Simulation summary

trigonal W4CuAl3 (space group P3m1, #156); SevenNet-l3i5 (machine-learned potential); ΔEf: 0.13 eV/atom
cubic Rb2PdH6 (space group Fm-3m, #225); PET-OMat-S+D3(BJ) (machine-learned potential) (remark: without LO-TO splitting); maximum zone-center phonon frequency (no LO-TO splitting): 1941 cm^-1